Computed values

BaSr2Ti3O9 (space group #123)
functional: DFT (PBE)
formation energy: -3.13 eV per atom